r2SCAN gives HfZrBiP (hafnium zirconium bismuth phosphide) (space group P-3m1) a reflectance at 450 nm of 44 %, a reflectance at 550 nm of 47 %, a reflectance at 633 nm of 47 % and a reflectance at 650 nm of 48 %.